Computed values

Task: estimate the LAK on r2SCAN geometries result for an O atom (bonded to 1 In, 1 Ga and 1 Zn; 3.26 Å from the defect) at an O vacancy (charge +2; the missing O was bonded to 2 In and 2 Ga; nearest metals In at 2.3 Å, Ga at 2.5 Å, In at 2.6 Å, Ga at 3.0 Å and Ga at 3.3 Å) in low-density a-InGaZnO₄ model with ρ = 5.53 g·cm⁻³ (remark: such values missed their lab check; a learned potential made the glass).
Answer: C_Q (e²qQ/h) of ¹⁷O 4.95 MHz

Q: What does r2SCAN with semicore states give for an O atom (bonded to 3 In and 1 Ga at 1.85 to 2.42 Å) in a-InGaZnO (In:Ga:Zn = 2:2:1) (defect-free, quenched sample 8) (remark: such values missed their lab check; a learned potential made the glass; the sign means little, as η is near 1)?
A: The C_Q (e²qQ/h) of ¹⁷O is 2.10 MHz.

Task: estimate the r2SCAN result for an O atom (bonded to 4 In; 3.44 Å from the defect) at an O vacancy holding one H (charge +1; as H on metal; the missing O was bonded to 3 In; nearest metals In at 1.8 Å, In at 2.1 Å, In at 3.5 Å, In at 3.6 Å and In at 3.6 Å) in indium zinc oxide (amorphous, 2 In per 1 Zn) (remark: such values missed their lab check; a learned potential made the glass; includes a lasting rearrangement of the glass).
Answer: C_Q (e²qQ/h) of ¹⁷O -2.36 MHz and EFG asymmetry parameter η 0.72

Task: estimate the r2SCAN result for an O atom (bonded to 3 Zn; 2.73 Å from the defect) at an O vacancy holding two H (charge +2; as one H on metal and a hydroxyl; the missing O was bonded to 1 Ga and 3 Zn; nearest metals Ga at 1.9 Å, Zn at 1.9 Å, Zn at 2.1 Å, Zn at 2.8 Å and Zn at 3.3 Å) in gallium zinc oxide (amorphous, 1 Ga per 2 Zn) (remark: such values missed their lab check; a learned potential made the glass).
Answer: C_Q (e²qQ/h) of ¹⁷O 4.83 MHz and EFG asymmetry parameter η 0.55

Task: estimate the r2SCAN with semicore states result for an O atom (bonded to 1 In, 1 Ga and 1 Zn at 1.85 to 2.08 Å) in amorphous In-Ga-Zn oxide (In:Ga:Zn = 4:2:3) (defect-free, quenched sample 2) (remark: such values missed their lab check; a learned potential made the glass).
Answer: C_Q (e²qQ/h) of ¹⁷O 4.10 MHz

Task: estimate the HSE06 on r2SCAN geometries result for an O atom (bonded to 3 In and 1 Zn; 3.06 Å from the defect) at an O vacancy holding two H (charge 0; as two H on metals; the missing O was bonded to 2 In, 1 Ga and 1 Zn; nearest metals In at 2.1 Å, In at 2.1 Å, Ga at 2.3 Å, Zn at 2.8 Å and Ga at 3.3 Å) in a-InGaZnO (In:Ga:Zn = 3:1:2) (remark: such values missed their lab check; a learned potential made the glass; includes a lasting rearrangement of the glass).
Answer: C_Q (e²qQ/h) of ¹⁷O 2.74 MHz

Task: estimate the LAK on r2SCAN geometries result for an O atom (bonded to 2 In and 2 Zn; 3.63 Å from the defect) (the lower in coupling of 2 such) at an O vacancy (charge 0; the missing O was bonded to 2 In and 2 Zn; nearest metals Zn at 1.7 Å, In at 1.8 Å, In at 2.0 Å, Zn at 2.4 Å and Zn at 3.1 Å) in a-InGaZnO (In:Ga:Zn = 5:1:6) (remark: such values missed their lab check; a learned potential made the glass; the sign means little, as η is near 1).
Answer: C_Q (e²qQ/h) of ¹⁷O 1.97 MHz

Task: estimate the LAK on r2SCAN geometries result for an O atom (of a hydroxyl; neighbours Zn at 1.94 Å (which has 4 O), Ga at 2.14 Å (5 O), In at 2.25 Å (4 O); H at 1.001 Å; 1.0 Å from the defect) at interstitial H (charge -1; as a hydroxyl; nearest metals Zn at 2.4 Å, Ga at 2.5 Å, Ga at 2.6 Å, In at 2.8 Å and Ga at 2.8 Å) in a-InGaZnO (In:Ga:Zn = 2:1:2) (remark: such values missed their lab check; a learned potential made the glass; the structure isn't a minimum in HSE06; it may ionize in a larger cell; metals trap two of the electrons, and in HSE06 such forms are almost never as stable as charge +1; includes a lasting rearrangement of the glass).
Answer: C_Q (e²qQ/h) of ¹⁷O -4.11 MHz and EFG asymmetry parameter η 0.31

Q: What does LAK on r2SCAN geometries give for an O atom (bonded to 2 In, 1 Ga and 1 Zn; 2.81 Å from the defect) at an O vacancy (charge 0; the missing O was bonded to 3 Ga; nearest metals Ga at 1.5 Å, Ga at 1.7 Å, Ga at 2.6 Å, Ga at 3.4 Å and Zn at 3.4 Å) in a-InGaZnO (In:Ga:Zn = 1:2:1) (remark: such values missed their lab check; a learned potential made the glass; the sign means little, as η is near 1)?
A: The C_Q (e²qQ/h) of ¹⁷O is -3.13 MHz.

Q: What does r2SCAN give for an O atom (bonded to 1 In and 2 Ga at 1.87 to 2.19 Å) in indium gallium oxide (amorphous, 3 In per 1 Ga) (defect-free, quenched sample 3) (remark: such values missed their lab check; a learned potential made the glass)?
A: The C_Q (e²qQ/h) of ¹⁷O is -3.98 MHz and the EFG asymmetry parameter η is 0.70.

Q: What does HSE06 on r2SCAN geometries give for an O atom (bonded to 2 In and 1 Ga at 1.85 to 2.10 Å) in a-InGaZnO (In:Ga:Zn = 2:3:1) (defect-free, quenched sample 1) (remark: such values missed their lab check; a learned potential made the glass)?
A: The C_Q (e²qQ/h) of ¹⁷O is 6.41 MHz.

Task: estimate the LAK on r2SCAN geometries result for an O atom (bonded to 3 In; 3.97 Å from the defect) at an O vacancy holding two H (charge +2; as one H on metal and a hydroxyl; the missing O was bonded to 1 In, 1 Ga and 2 Zn; nearest metals In at 1.8 Å, Zn at 2.0 Å, Zn at 2.2 Å, Ga at 2.4 Å and Zn at 3.6 Å) in a-InGaZnO (In:Ga:Zn = 2:1:1) (remark: such values missed their lab check; a learned potential made the glass).
Answer: C_Q (e²qQ/h) of ¹⁷O 4.84 MHz

Q: What does r2SCAN give for an O atom (bonded to 1 In, 1 Ga and 1 Zn; 2.55 Å from the defect) at interstitial H (charge -1; as H on metal; nearest metals Ga at 1.6 Å, Ga at 2.4 Å, In at 2.4 Å, Zn at 2.5 Å and Zn at 3.2 Å) in a-InGaZnO (In:Ga:Zn = 1:1:2) (remark: such values missed their lab check; a learned potential made the glass; usually not the lowest form at this charge; the sign means little, as η is near 1)?
A: The C_Q (e²qQ/h) of ¹⁷O is -5.03 MHz and the EFG asymmetry parameter η is 0.93.

Task: estimate the LAK on r2SCAN geometries result for an O atom (bonded to 1 In, 1 Ga and 2 Zn at 1.87 to 2.32 Å) in a-InGaZnO (In:Ga:Zn = 1:1:4) (defect-free, quenched sample 1) (remark: such values missed their lab check; a learned potential made the glass).
Answer: C_Q (e²qQ/h) of ¹⁷O 1.48 MHz

Task: estimate the r2SCAN result for an O atom (bonded to 2 In and 1 Ga; 3.26 Å from the defect) at an O vacancy holding one H (charge +1; as H on metal; the missing O was bonded to 2 In and 1 Ga; nearest metals Ga at 1.7 Å, In at 2.1 Å, In at 2.8 Å, Ga at 3.1 Å and Ga at 3.2 Å) in indium gallium oxide (amorphous, 1 In per 1 Ga) (remark: such values missed their lab check; a learned potential made the glass).
Answer: C_Q (e²qQ/h) of ¹⁷O 5.13 MHz and EFG asymmetry parameter η 0.41

Task: estimate the r2SCAN result for an O atom (bonded to 3 In and 1 Zn; 3.91 Å from the defect) at interstitial H (charge +1; as a hydroxyl; nearest metals Zn at 2.4 Å, In at 2.5 Å, Zn at 2.6 Å, In at 2.7 Å and Zn at 2.7 Å) in indium zinc oxide (amorphous, 1 In per 1 Zn) (remark: such values missed their lab check; a learned potential made the glass; includes a lasting rearrangement of the glass).
Answer: C_Q (e²qQ/h) of ¹⁷O -2.03 MHz and EFG asymmetry parameter η 0.52

Task: estimate the HSE06 on r2SCAN geometries result for an O atom (bonded to 3 In and 1 Zn; 2.60 Å from the defect) at an O vacancy holding one H (charge -1; as H on metal; the missing O was bonded to 2 In, 1 Ga and 1 Zn; nearest metals Zn at 1.8 Å, In at 1.8 Å, Zn at 2.5 Å, In at 2.7 Å and In at 3.5 Å) in a-InGaZnO (In:Ga:Zn = 4:1:1) (remark: such values missed their lab check; a learned potential made the glass; it may ionize in a larger cell; metals trap two of the electrons, and in HSE06 such forms are almost never as stable as charge +1).
Answer: C_Q (e²qQ/h) of ¹⁷O -3.42 MHz

Task: estimate the r2SCAN result for an O atom (bonded to 3 Ga; 2.99 Å from the defect) at an O vacancy holding one H (charge +1; as H on metal; the missing O was bonded to 3 Ga; nearest metals Ga at 1.8 Å, Ga at 2.0 Å, Ga at 2.0 Å, Zn at 3.2 Å and Ga at 3.4 Å) in gallium zinc oxide (amorphous, 5 Ga per 1 Zn) (remark: such values missed their lab check; a learned potential made the glass; includes a lasting rearrangement of the glass).
Answer: C_Q (e²qQ/h) of ¹⁷O 2.73 MHz and EFG asymmetry parameter η 0.61

Task: estimate the HSE06 on r2SCAN geometries result for an O atom (of a hydroxyl; neighbours In at 2.14 Å (which has 6 O), In at 2.34 Å (6 O), In at 2.43 Å (5 O); H at 0.969 Å; 0.97 Å from the defect) at interstitial H (charge +1; as a hydroxyl; nearest metals In at 2.5 Å, In at 2.8 Å, In at 2.9 Å, In at 3.1 Å and In at 3.1 Å) in amorphous In-Ga-Zn oxide (In:Ga:Zn = 3:1:1) (remark: such values missed their lab check; a learned potential made the glass).
Answer: C_Q (e²qQ/h) of ¹⁷O -5.82 MHz and EFG asymmetry parameter η 0.80

Task: estimate the r2SCAN result for an O atom (bonded to 3 Ga; 3.67 Å from the defect) at an O vacancy holding one H (charge +1; as H on metal; the missing O was bonded to 3 Ga; nearest metals Ga at 1.9 Å, Ga at 2.2 Å, Ga at 2.3 Å, Ga at 3.3 Å and Ga at 3.7 Å) in Ga₂O₃ with an amorphous structure (remark: such values missed their lab check; a learned potential made the glass).
Answer: C_Q (e²qQ/h) of ¹⁷O 5.55 MHz and EFG asymmetry parameter η 0.59

Q: What does HSE06 on r2SCAN geometries give for an O atom (bonded to 3 In and 1 Ga at 1.89 to 2.22 Å) in a-InGaZnO (In:Ga:Zn = 10:1:1) (defect-free, quenched sample 1) (remark: such values missed their lab check; a learned potential made the glass)?
A: The C_Q (e²qQ/h) of ¹⁷O is -1.82 MHz.

Task: estimate the LAK on r2SCAN geometries result for an O atom (bonded to 1 Ga and 2 Zn; 2.67 Å from the defect) at an O vacancy holding one H (charge +1; as H on metal; the missing O was bonded to 1 In and 3 Ga; nearest metals Ga at 1.6 Å, Ga at 2.3 Å, In at 2.4 Å, Ga at 2.5 Å and Ga at 3.1 Å) in a-InGaZnO (In:Ga:Zn = 1:3:2) (remark: such values missed their lab check; a learned potential made the glass; the sign means little, as η is near 1).
Answer: C_Q (e²qQ/h) of ¹⁷O -3.92 MHz

Q: What does LAK on r2SCAN geometries give for an O atom (bonded to 2 In and 2 Zn at 1.95 to 2.20 Å) in a-InGaZnO (In:Ga:Zn = 5:1:3) (defect-free, quenched sample 4) (remark: such values missed their lab check; a learned potential made the glass)?
A: The C_Q (e²qQ/h) of ¹⁷O is -1.72 MHz.

Task: estimate the r2SCAN result for an O atom (bonded to 4 In; 3.69 Å from the defect) at interstitial H (charge -1; as H on metal; nearest metals In at 1.8 Å, In at 2.0 Å, In at 2.2 Å, In at 3.0 Å and In at 3.4 Å) in amorphous In2O3 (remark: such values missed their lab check; a learned potential made the glass; usually not the lowest form at this charge; includes a lasting rearrangement of the glass).
Answer: C_Q (e²qQ/h) of ¹⁷O 1.40 MHz and EFG asymmetry parameter η 0.68